With PBEsol + spin-orbit coupling, we obtain for YScAu₄ intermetallic [P4/mmm, No. 123] a ħω_p of 4.3 eV, a Fermi-surface rms of the electron group velocity of 0.62 ×10⁶ m/s, an Allen–Dynes logarithmically averaged phonon energy of 11 meV, a ħω̄_2 of 15 meV, an Eliashberg function moment 2∫ω α²F(ω) dω of 41 meV² and a phonon energy at 50% of the integrated e-ph coupling strength λ of 9.6 meV.

Calculations on YNiGa intermetallic [Pnma, No. 62] with r2SCAN meta-GGA yield a ħω_p of 3.5 eV, a Fermi-surface rms of the electron group velocity of 0.38 ×10⁶ m/s, a density of states at the Fermi level for both spins of 0.59 per eV per atom, a λ_ep of 0.51, a transport electron-phonon coupling constant of 0.51 and a median phonon energy weighted by α_tr²F(ω)/ω of 13 meV.

With r2SCAN meta-GGA, we obtain for ScCu₂ intermetallic [I4/mmm, No. 139] a Drude plasma frequency in the a direction of 5.0 eV and a ħω_p,c of 4.2 eV.

Calculations on AlTa₂C MAX phase [P6₃/mmc, No. 194] with PBEsol + spin-orbit coupling yield a ħω_p of 4.8 eV, a Fermi-surface rms of the electron group velocity of 0.57 ×10⁶ m/s, an Allen–Dynes logarithmically averaged phonon energy of 22 meV, a ħω̄_2 of 37 meV, an Eliashberg function moment 2∫ω α²F(ω) dω of 460 meV² and a phonon energy at 50% of the integrated e-ph coupling strength λ of 18 meV.

With r2SCAN meta-GGA, we obtain for W7Mo [Im-3m] a ħω_p of 7.4 eV, a Fermi-surface rms of the electron group velocity of 0.93 ×10⁶ m/s, a density of states at the Fermi level for both spins of 0.39 per eV per atom, a λ_ep of 0.28, a transport electron-phonon coupling constant of 0.27 and a median phonon energy weighted by α_tr²F(ω)/ω of 20 meV.

Calculations on SrPd2Ga5 [Immm] with r2SCAN meta-GGA yield a Drude plasma frequency in the a direction of 5.7 eV, a b-axis plasma energy of 4.5 eV and a ħω_p,c of 5.3 eV.

Calculations on the yttrium rhodium silicide YRh₂Si [P6₃/mmc, No. 194] with r2SCAN meta-GGA yield a Drude plasma frequency in the a direction of 1.7 eV and a ħω_p,c of 4.9 eV.

With r2SCAN meta-GGA, we obtain for Fe2P-type Pd₂Ge a ħω_p of 4.9 eV, a Fermi-surface rms of the electron group velocity of 0.82 ×10⁶ m/s, an Allen–Dynes logarithmically averaged phonon energy of 9.5 meV, a ħω̄_2 of 13 meV, an Eliashberg function moment 2∫ω α²F(ω) dω of 55 meV² and a phonon energy at 50% of the integrated e-ph coupling strength λ of 9.4 meV.

Calculations on Nb₂W₃Mo₂ intermetallic [R3̄m, No. 166] with r2SCAN meta-GGA yield a Drude plasma frequency in the a direction of 6.8 eV and a ħω_p,c of 6.3 eV.

With r2SCAN meta-GGA, we obtain for the lanthanum rhodium silicide LaRhSi₂ [Cmcm, No. 63] a ħω_p of 4.6 eV, a Fermi-surface rms of the electron group velocity of 0.59 ×10⁶ m/s, a density of states at the Fermi level for both spins of 0.46 per eV per atom, a λ_ep of 0.70, a transport electron-phonon coupling constant of 0.71 and a median phonon energy weighted by α_tr²F(ω)/ω of 14 meV.

With r2SCAN meta-GGA, we obtain for the zirconium ruthenium telluride Zr₆RuTe₂ [P6̄2m, No. 189] a Drude plasma frequency in the a direction of 2.1 eV and a ħω_p,c of 5.3 eV.

Calculations on distorted 1T-NbTe₂ with PBEsol + spin-orbit coupling yield a ħω_p of 2.1 eV, a Fermi-surface rms of the electron group velocity of 0.34 ×10⁶ m/s, a density of states at the Fermi level for both spins of 0.36 per eV per atom, a λ_ep of 0.35, a transport electron-phonon coupling constant of 0.37 and a median phonon energy weighted by α_tr²F(ω)/ω of 10 meV.